First-principles data

Formula  Space group  Case  Method  Valence-band conductivity effective mass based on HSE06 bands [mₑ]
MoWTe4  P-6m2  carriers: holes  a thermal average over PBEsol's bands (fitted to HSE06's, with spin-orbit coupling)  0.507
SnAl3LiSb2  Imm2  carriers: holes  a thermal average over PBEsol's bands (fitted to HSE06's, with spin-orbit coupling)  0.340